Simulation summary

formula & space group & experiment & theory & shear modulus [GPa] & Young's modulus [GPa] \\
\hline
LiPdSn$_{2}$ intermetallic & Fm-3m & - & r2SCAN+rVV10 & 7 & 20 \\
MoSn$_{2}$ intermetallic & P6$_{2}$22 & - & r2SCAN & 76 & 191 \\
yttrium zirconium nitride YZrN$_{2}$ & R-3m & - & PBEsol & 158 & 382 \\
cobalt nickel antimonide CoNiSb$_{6}$ & C2/m & - & r2SCAN & 51 & 127 \\
A15 trimolybdenum silicide & Pm-3n & Young's modulus 295 GPa (A15) & r2SCAN & 141 & 360 \\
Sc$_{6}$Rh$_{7}$Al$_{16}$ intermetallic & Fm-3m & - & r2SCAN+rVV10 & 73 & 188 \\
potassium holmium telluride KHoTe$_{4}$ & P4/nbm & - & r2SCAN+rVV10 & 21 & 51 \\
CaTm2S4 & Pnma & - & r2SCAN & 37 & 95 \\